Formula & Space group & Case & Method & Remark & Result \\
\hline
amorphous Ga-Zn oxide (Ga:Zn = 1:1) & - & O atom (neighbours Ga at 1.88 Å (which has 4 O), Zn at 2.01 Å (4 O), Zn at 2.04 Å (4 O), Zn at 2.07 Å (4 O); 3.14 Å from the defect) at an O vacancy (charge +2; the missing O was bonded to 2 Ga and 1 Zn; nearest metals Ga at 3.0 Å, Zn at 3.0 Å, Ga at 3.0 Å, Ga at 3.0 Å and Ga at 3.7 Å) & LAK ΔSCF on r²SCAN geometries & not checked against measurements; a learned potential made the glass; includes a lasting rearrangement of the glass; without the cell's charged background, about 0.2 eV higher per unit of positive charge & O 1s XPS binding energy shift vs. the mean over O atoms in the defect-free film 0.46 eV \\
MoO$_{2}$BrI + HI → MoO$_{2}$I$_{2}$ + HBr (gas-phase protonolysis) & - & - & PBE0-D3(BJ)//ωB97X-D3(BJ) & the same calculation in ωB97M-V missed its lab check on activation energies & H(TS) − H(separated reactants) at 298 K on the singlet (S = 0) surface 41.0 kJ/mol \\
ordered Mg$_{0.125}$Zn$_{0.875}$Se & F$\bar{4}$3m & substitutional Ge on the Se site (Ge$_{\mathrm{Se}}$), ordered-alloy host, Wyckoff position 16e, coordinated by 4 Zn atoms (mean bond length 2.47 Å) & DD-RSH-CAM & - & Ge–Zn nearest-neighbour bond length for charge 0 2.42 Å; Ge off-site displacement, q = 0 0.13 Å; Ge–Zn nearest-neighbour bond length for charge -1 2.38 Å; Ge off-site displacement, q = -1 0.10 Å; Ge–Zn nearest-neighbour bond length for charge -2 2.35 Å; Ge off-site displacement, q = -2 0.03 Å \\
orthorhombic (Pca2_1) ZrO$_{2}$(001) ferroelectric capacitor with Mo(110) electrodes at zero bias & - & 8 cation planes thick, bcc Mo strained to fit the film, abrupt single-domain model, polarization counted from cubic fluorite, with 1/2 O added for each outermost cation at its top interface & PBEsol on r²SCAN+rVV10 geometries & not checked against measurements & ΔΦ$_{Bn}$ (mean of top and bottom interfaces, up minus down polarization) 0.03 eV; energy of the up-polarized state relative to the down-polarized state -0.13 J/m2 \\
zinc-blende GaP & F-43m & Te on P's site next to a vacancy of P, charge +2, atom: P with 4 Ga at 2.31 to 2.39 Å, 3.8 Å from the defect & r²SCAN ΔSCF & such values missed their lab check, which had only other elements; one k-point can split like atoms by about 0.3 eV & P 2p core-level binding energy shift from the defect-free crystal 0.76 eV; initial-state P 2p binding-energy shift with respect to the pristine crystal 0.79 eV; final-state contribution to the P 2p core-level shift relative to the perfect crystal -0.03 eV \\
Cl/Ta(110) with 6.5 Cl atoms nm⁻² adsorbed on the originally clean surface & - & removal of one surface atom as TaCl5(g), A = 0.92 nm² per surface cell & RPBE//r²SCAN+rVV10 & not checked against measurements; an upper bound & ΔE$_{removal}$ at the most favorable site found, with any ligands drawn from the surface 7.05 eV \\
TaN & P$\bar{6}$2m & decohesion between adjacent (10$\bar{1}$1) planes, ε-phase type, cleavage across an 0.53 Å interplanar gap, both surfaces N-terminated & r²SCAN & r2SCAN probably overstates the clean faces' magnetism & cohesive stress at a rigid separation of 0.15 Å 30.9 GPa; cohesive stress at a rigid separation of 0.3 Å 45.3 GPa; cohesive stress at a rigid separation of 0.45 Å 49.3 GPa; cohesive stress at a rigid separation of 0.6 Å 47.3 GPa; cohesive stress at a rigid separation of 0.8 Å 40.2 GPa; cohesive stress at a rigid separation of 1.05 Å 29.3 GPa \\
product complex of the gas-phase protolysis Mo(N(CH3)2)4 + CH3CH(CH3)OH → Mo(CH3CH(CH3)O)(N(CH3)2)3 + HN(CH3)2 & - & spin multiplicity 1 & PW6B95-D3(BJ)//ωB97X-D3(BJ) & not checked against measurements & H$_{rel}$ (298 K, separated reactants as zero) -60.1 kJ/mol \\
amorphous In-Ga-Zn-O (In:Ga:Zn = 1:3:2) & - & O atom (neighbours Ga at 1.86 Å (which has 4 O), Zn at 1.95 Å (4 O), Zn at 1.97 Å (4 O), In at 2.32 Å (6 O)), quenched sample no. 7, free of defects, convolved with a 1 eV broadening function, energies calibrated on the observed peak of ZnO & LAK with a full core hole on r²SCAN geometries & not checked against measurements; a learned potential made the glass & O K-edge XANES peak height (absolute cross section, peak 1 of 3) 1.29 Mb; oxygen K-edge photoabsorption cross section at peak 2 of 3 0.89 Mb; O K-edge XAS peak height (absolute cross section, 3rd of 3 peaks) 0.41 Mb \\
single oxygen vacancy near the interface between (100)-oriented orthorhombic HfO$_{2}$ and the amorphous SiO$_{2}$ beneath it & - & 5.7 Å from interface 1 in a-SiO$_{2}$, coordinated by 2 Si & HSE & one site in one model; a metastable level; includes a wider rearrangement of the stack; not converged with the cell's size; this method missed its lab check & thermodynamic charge-state transition energy (-1/-2) measured from the valence band top of amorphous SiO$_{2}$ 5.41 eV; E$_{C}$ − E$_{t}$ (-1/-2, a-SiO$_{2}$) 2.06 eV \\
clean (110) surface of rutile-phase SnO$_{2}$ following HF adsorption to a coverage of 1.6 molecules/nm² & - & A = 1.29 nm² per surface cell & r²SCAN+rVV10 & sensitive to the slab's thickness & average Bader charge on added H atoms coordinated to 1 O 0.64 e; mean H-O bond distance for added H coordinated to 1 O 0.976 Å \\
Ti3SiC2 & P63/mmc & Ta on Si's site & RPBE on r²SCAN geometries & not checked against measurements & heat of solution of tantalum (references: bulk Ta and bulk Si) 1.80 eV \\